First-principles data

Formula	Case	Method	Remark	σ of the initial-state In 1s CLS over atoms [eV]	Most negative In 1s core-level binding-energy shift from the average (initial-state approximation) [eV]	Maximum ΔE$_B$(In 1s) (initial-state, relative to the atoms' mean) [eV]
a-In–Ga–Zn–O with cation ratio In:Ga:Zn = 5:1:6	30 In atoms, no defects, quench #5	r2SCAN	not checked against measurements; a learned potential made the glass	0.26	-0.58	0.44